Simulation summary

PET-OMAD-S+D3(BJ) (machine-learned potential) gives ScInTe3 [P3m1, No. 156] a C11 of 19.04 GPa, a C12 of 49.84 GPa, a C13 of 23.41 GPa, a C33 of 60.08 GPa and a C44 of -44.03 GPa.
DFT-PBEsol gives cubic Ag2O a C11 of 89.54 GPa, a C12 of 87.28 GPa and a C44 of -2.13 GPa.
DFT-PBEsol predicts that NbSTe [F-43m] (remark: doubtful: the cell is unstable against strain in DFT) has a C11 of 16.23 GPa, a C12 of 57.68 GPa and a C44 of -15.38 GPa.
MACE-MPA-0 (machine-learned potential) gives Pt2GeSi2 [I4/mmm, No. 139] (remark: doubtful: it relaxed to a cell whose proportions differ from the given one's by over 8%) a C11 of 135.3 GPa, a C12 of 115.4 GPa, a C13 of 119.4 GPa, a C33 of 188.8 GPa and a C44 of 17.53 GPa.
DFT (LDA) predicts that Ag2ClF [P4/mmm, No. 123] (remark: doubtful) has a C11 of 86.77 GPa, a C12 of 86.90 GPa, a C13 of 52.09 GPa, a C33 of 148.1 GPa and a C44 of -1.73 GPa.
PET-OMAD-S (machine-learned potential) predicts that V6SbN2 [P312, No. 149] has a C11 of 209.4 GPa, a C12 of 209.0 GPa, a C13 of 151.7 GPa, a C33 of 302.0 GPa and a C44 of 82.23 GPa.
DFT-PBEsol predicts that fluorite TiO2 [Fm-3m] (remark: doubtful) has a C11 of 629.9 GPa.
DFT-PBE gives body-centered cubic Ti (remark: doubtful: the cell is unstable against strain in DFT) a C11 of 92.72 GPa, a C12 of 113.7 GPa and a C44 of 41.21 GPa.
DFT-PBE gives YGaN2 [R-3m] (remark: doubtful: the cell is unstable against strain in DFT) a C11 of 295.4 GPa, a C12 of 133.9 GPa, a C13 of 85.86 GPa, a C33 of 325.3 GPa and a C44 of 53.15 GPa.
MACE-MPA-0+D3(BJ) (machine-learned potential) gives Pb2SnTiO6 [P4mm, No. 99] a C11 of 245.4 GPa, a C12 of 76.65 GPa, a C13 of 79.66 GPa, a C33 of 128.7 GPa and a C44 of -25.23 GPa.
MACE-MPA-0 (machine-learned potential) predicts that Si2Bi2O [I4/mmm, No. 139] has a C11 of 48.86 GPa, a C12 of 49.53 GPa, a C13 of 26.74 GPa, a C33 of 33.84 GPa and a C44 of -1.36 GPa.
SevenNet-0 (machine-learned potential) gives Ni4CuAl5 [P4/m, No. 83] a C11 of 166.8 GPa, a C12 of 108.5 GPa, a C13 of 151.7 GPa, a C33 of 202.9 GPa and a C44 of 57.45 GPa.